Calculated properties

CsUI6 (space group R-3) / r2SCAN+U / distance to the next valence band of its spin 0.00 eV
SrAgF5 (space group C2/c) / r2SCAN shifted to the HSE06 gap / refractive index at 589 nm (perpendicular to the bc plane) 1.82 / refractive index at 589 nm (along b) 2.17 / refractive index at 589 nm (along c) 4.62
potassium germanium tribromide (space group P21/m) / r2SCAN+rVV10 / quadrupole coupling size (Ge) 39.8 MHz / highest NQR line (Ge) 6.64 MHz
Rb2LiGdF6 (space group Fm-3m) / HSE06 hybrid DFT / theoretical band gap 8.9 eV
KScSiSe4 (space group P21/m) / r2SCAN+rVV10 / volume 26 Å³/atom
Li2ZnI4 (space group Pnma) / r2SCAN+rVV10 / hole mass (along b) 1.7 m_e / hole mass (along a) 1.9 m_e / hole mass (along c) 3.0 m_e
CuAg5 (space group C2/m) / r2SCAN meta-GGA / energy of formation 0.1 eV/atom
Gd2W4O15 (space group P-1) / r2SCAN meta-GGA / volume 15 Å³/atom
Zr4Rh7Ga6 (space group Im-3m) / r2SCAN meta-GGA / nearest neighbours (Rh–Ga) 2.55 Å / nearest neighbours (Zr–Rh) 2.89 Å
K2Y2TeS6 (space group C2/m) / r2SCAN+rVV10 / mean Bader basin volume (K) 21.8 Å³ / mean Bader basin volume (Y) 14.5 Å³ / mean Bader basin volume (Te) 19.4 Å³ / mean Bader basin volume (S) 33.5 Å³
Cu4Zr7S16 (space group R3m) / HSE06 hybrid DFT / theoretical least direct gap 1.09 eV / theoretical band gap with spin-orbit coupling 1.07 eV
Cu3Zn3Ga (space group Cmmm) / r2SCAN meta-GGA / unscreened plasma energy of free electrons 7.73 eV / least unscreened plasma energy over polarisations 7.57 eV / lowest plasmon 13.90 eV / plasmonic quality −ε1/ε2 at 633 nm 1.7 / sunlight absorbed by an opaque piece 20 % / daylight through a 10 nm film 37 %
CsTbP4O12 (space group P21) / r2SCAN meta-GGA / bulk over shear modulus 1.86 / longitudinal sound speed 5.19 km/s / transverse sound speed 2.90 km/s / mean sound speed 3.23 km/s / Debye temperature 388 K / minimum lattice thermal conductivity 1.0 W/(m K)
Sr2CdTcO6 (space group P-1) / r2SCAN meta-GGA / site moments (Tc) 0.53 μB
BaLaAgTeSe2 (space group Cmcm) / r2SCAN+rVV10 / theoretical band gap 1.6 eV
RbK2CdH5 (space group I4/mcm) / r2SCAN meta-GGA / volume 19 Å³/atom
Ba3Rh2Au2 (space group C2/m) / r2SCAN meta-GGA / nearest neighbours (Rh–Rh) 2.44 Å / nearest neighbours (Rh–Au) 2.78 Å / nearest neighbours (Ba–Rh) 3.14 Å
TlLa(SO4)2 (space group R-3m) / r2SCAN meta-GGA / nearest neighbours (S–O) 1.48 Å / nearest neighbours (La–O) 2.51 Å / nearest neighbours (Tl–O) 3.14 Å
Y2Pt8P (space group Amm2) / r2SCAN meta-GGA / colour CIELAB (L*) 82 / colour CIELAB (a*) 1 / colour CIELAB (b*) 4 / colour CIELAB (C*) 4
Zr6CoPd (space group I4/mmm) / r2SCAN meta-GGA / mean Bader charge (Zr) 0.51 e / mean Bader charge (Co) -1.22 e / mean Bader charge (Pd) -1.70 e
Y4CoIn (space group C2/c) / r2SCAN meta-GGA / net moment 0.0 μB/atom
C2H9Cl2NNiO4 (space group P21) / r2SCAN+U+rVV10 / effective density of valence states at 300 K 2.9e+20 per cm³ / distance to the next valence band of its spin 0.00 eV / distance to the valence top of the other spin 0.37 eV
C5H10BrN3O (space group P-1) / r2SCAN+rVV10 shifted to the HSE06 gap / onset of direct absorption at 1 per μm 3.48 eV / theoretical onset above band gap 0.01 eV / onset of direct absorption at 10 per μm 3.61 eV / direct absorption at 589 nm 0.00 per μm / efficiency of an ideal solar cell 0.5 μm thick by direct absorption 1.3 %
Ce2SbS5Br (space group P21/c) / r2SCAN meta-GGA / electrons per atom (filled shells, Ce 5d) 1.7 / electrons per atom (filled shells, Ce 4f) 1.2 / band centre from the valence band top (filled shells, Ce 4f) -0.31 eV / electrons per atom (filled shells, Sb 5s) 1.7 / band centre from the valence band top (filled shells, Sb 5s) -9.14 eV / electrons per atom (filled shells, Sb 5p) 2.4